{"formula": "HCrO2", "sg": "Cc", "case": "neutral oxygen interstitial (O_i), 32-atom simulation cell", "xc": "r²SCAN", "net spin moment of the cell [μB]": 0.000, "largest spin moment on one atom [μB]": 2.547}
{"formula": "FeSi-type ruthenium monosilicide", "case": "rhodium dopant on a ruthenium site (Rh_Ru), 1 out of 16", "xc": "HSE", "remark": "doubtful", "net spin moment of the cell [μB]": 1}